First-principles data

the zinc scandium fluoride Zn<sub>2</sub>ScF<sub>7</sub> in P-1 (no spin) was studied in r²SCAN, where its V/N equals 12.2 Å³/atom.